Computed values

CuAl (#141) was studied in r²SCAN, where its ε′(633 nm) equals -22 and its imaginary part of the relative permittivity at 633 nm equals 16.